DFT results

Crystal & Case & Theory & Density of states within about 0.4 eV of the Fermi level [states/eV per atom] \\
\hline
spinel LiTi₂S₄ & neutral vacant titanium site (Va_Ti), 28-atom simulation cell & rVV10 & 0.128 \\